formula  functional  remark  shortest distance to an Au atom at the transition state of the lowest-barrier hop [Å]  height above the topmost atom of the clean surface at the saddle point of the lowest-barrier hop [Å]  q_Bader(TS), lowest-barrier hop [e]  size of the adatom's Hirshfeld spin moment at the activated state of the easiest hop [μB]
Ti adatom on Au(100)  r²SCAN+rVV10  functionals disagree on its spin  2.50  1.75  1.16  1.99